Computed values

| crystal | space group | case | theory | remark | result |
|---|---|---|---|---|---|
| Ca<sub>2</sub>Pd<sub>4</sub>SiGeAs<sub>2</sub> | Amm2 | - | HISS | - | near-Fermi-level density of states (DOS, window half-width ≈ 0.4 eV) 0.316 states/eV per atom |
| rhombohedral KNbO<sub>3</sub> | R3m | biaxial ε<sub>∥</sub> = +0.8%, (11-20) plane | HSE | - | computed band gap 3.66 eV |
| scandium indium gallium nitride Sc<sub>2</sub>InGaN<sub>4</sub> | R3m | - | GGA-PBEsol | - | computed lowest direct band-gap energy E<sub>dir</sub> 1.382 eV |
| yttrium scandium aluminum nitride YScAl<sub>2</sub>N<sub>4</sub> | P2/m | biaxial ε<sub>∥</sub> = +2.4%, (001) plane | SCAN | - | computed lowest direct band-gap energy E<sub>dir</sub> 1.207 eV |
| VMo<sub>2</sub>S<sub>5</sub>Se | P3m1 | - | LDA | - | net spin moment 0.00 μ_B/atom |
| Al<sub>2</sub>GaPO<sub>7</sub> | Cm | - | BEEF-vdW | - | electron band mass 0.44 m_e |
| La2AgC | R-3m | - | GGA-PBEsol | - | V/N 23.6 A^3/atom |
| PtTeBr<sub>2</sub> | P2<sub>1</sub>/m | - | rev-vdW-DF2 | without LO-TO splitting | highest phonon wavenumber at q = 0 (without LO–TO splitting) 210 cm-1 |